DFT results

## melt-quenched amorphous Ge$_{28}$Sb$_{17}$Se$_{55}$
r2SCAN+rVV10 results
remark: a learned potential made the glass
high-frequency dielectric constant: 10.5
static permittivity ε$_{s}$: 22.5

## melt-quenched amorphous 12.2Y$_{2}$O$_{3}$-22Al$_{2}$O$_{3}$-65.8SiO$_{2}$ (mol%)
r2SCAN+rVV10 results
remark: a learned potential made the glass
high-frequency dielectric constant: 2.65
static permittivity ε$_{s}$: 7.44

## amorphous Y41Si22Lu21Hf16 oxide
r2SCAN+rVV10 results
remark: a learned potential made the glass
high-frequency dielectric constant: 3.55
static permittivity ε$_{s}$: 14.4

## amorphous In54Ga37Hf9 oxide
r2SCAN+rVV10 results
remark: a learned potential made the glass
high-frequency dielectric constant: 4.13
static permittivity ε$_{s}$: 14.9